Calculated properties

MnPd5Ni6 (P4/mmm)
functional: MACE-MPA-0 (machine-learned potential)
second-order elastic constant C$_{44}$: 112.3 GPa
Hill-averaged Poisson ratio: 0.322
longitudinal wave velocity of the polycrystalline aggregate: 5.068 km/s
polycrystalline transverse sound velocity: 2.597 km/s
θ$_{D}$ from the mean sound velocity: 367.5 K

AlGa$_{2}$ScO$_{6}$ (R3)
functional: MACE-MPA-0 (machine-learned potential)
second-order elastic constant C$_{44}$: 77.87 GPa

hexagonal sodium phosphide (P6$_{3}$/mmc)
functional: PET-OMat-S (machine-learned potential)
second-order elastic constant C$_{44}$: 10.71 GPa
Hill-averaged Poisson ratio: 0.250
longitudinal wave velocity of the polycrystalline aggregate: 4.953 km/s
polycrystalline transverse sound velocity: 2.858 km/s
θ$_{D}$ from the mean sound velocity: 329.1 K

AlRu$_{2}$Ti (Fm-3m), same cell size and shape as TiNi$_{2}$Al
functional: DFT-PBEsol
second-order elastic constant C$_{44}$: 138.1 GPa
Hill-averaged Poisson ratio: 0.328
longitudinal wave velocity of the polycrystalline aggregate: 7.499 km/s
polycrystalline transverse sound velocity: 3.797 km/s
θ$_{D}$ from the mean sound velocity: 547.8 K